Within DFT (PBEsol), the (100) surface of YMnSiN in P4/nmm (5.4 Å film) is found to have an average nearest-neighbor distance of 2.006 Å, a slab thickness d between the centres of the outermost atoms of 3.869 Å and a minimum interatomic distance of 1.731 Å.
Pu2Pd2In in P4/mbm was studied in r2SCAN meta-GGA (remark: not the ground state), where its calculated E_gap equals 0.00 eV.
LuScTa2O8 in P2 was studied in B3LYP, where its calculated E_gap equals 6.06 eV.
The (10-11) surface of La6Al7 in R-3m (9.9 Å film) was studied in r2SCAN+rVV10, where its work function Φ equals 2.89 eV.
Within SCAN+rVV10, VRuAg2 in P4/nmm is found to have a calculated E_gap of 0.00 eV.
The (100) surface of BaY2O2 in I4/mmm (7.9 Å thin film) was studied in r2SCAN+rVV10, where its near-Fermi-level density of states (DOS, window half-width ≈ 0.2 eV) equals 0.747 states/eV per atom.
Ru_Zn in rock salt zinc(II) oxide in Fm-3m (sublattice concentration 1/27) was studied in vdW-DF-cx (remark: doubtful: it includes the strain energy of another functional's geometry), where its substitution energy E_sub equals 3.29 eV.
Within r2SCAN+SOC, the (110) surface of CaLaCuGa in F-43m (10.2 Å thin film) is found to have a near-Fermi-level density of states (DOS, window half-width ≈ 0.2 eV) of 0.520 states/eV per atom.